diffusion of the interstitial N along the coincidence interface of tetragonal WSi2(110) with N-terminated TiN(111), surface cell ratio 4:9, misorientation 0.2°, ε1 = 1.2% and ε2 = 0.4% in TiN by DFT-r2SCAN (remark: this method missed its lab check; an idealized interface; some host atoms leave their sites in the lowest form) -> defect segregation energy with respect to bulk WSi2 (negative = bound) -3.77 eV
diffusion of the pair of substitutional Al and a vacancy on Si sites along the (114)[1-10] symmetric tilt grain boundary in C11b WSi2 by RPBE (remark: not checked against measurements) -> defect segregation energy with respect to bulk WSi2 (negative = bound) -1.81 eV